DFT results

Compound  Space group  Theory  Result
monoclinic Cu2 Hg1 S3 Se1 Si1  Cm  HSE06  calculated smallest direct band-gap energy Eg,dir 1.39 eV; calculated SOC-corrected band gap 1.39 eV; calculated min. direct gap (incl. SOC) 1.39 eV
Rb2PbCuF6  I4/m  HSE06  calculated smallest direct band-gap energy Eg,dir 3.81 eV; calculated SOC-corrected band gap 3.77 eV
triclinic C16H12N2NiO8S4  P-1  HSE06  calculated smallest direct band-gap energy Eg,dir 2.65 eV; calculated SOC-corrected band gap 2.62 eV
monoclinic K3 Pa1 S6 V2  C2/m  HSE06  calculated smallest direct band-gap energy Eg,dir 2.45 eV; calculated SOC-corrected band gap 2.28 eV